Computed values

compound	symmetry	system	method	remark	result
CuAu-ordered GaAlN2	P-4m2	at 4 GPa	DFT-LDA	-	orientationally averaged effective hole mass (harmonic average) 0.558 mₑ
AlB2P2As	I-4m2	-	DFT (PBEsol)	-	orientationally averaged effective hole mass (harmonic average) 0.279 mₑ; Voigt–Reuss–Hill shear modulus 88.53 GPa; Young's modulus E in the Hill approximation 214.4 GPa; elastic constant C11 253.8 GPa; elastic constant C12 31.81 GPa
NiSnSeS2	C2/m	-	r2SCAN+rVV10	-	orientationally averaged effective hole mass (harmonic average) 1.166 mₑ
AsFCl2	Cm	-	DFT-LDA	doubtful: it relaxed to a cell whose proportions differ from the given one's by over 8%	orientationally averaged effective hole mass (harmonic average) 1.723 mₑ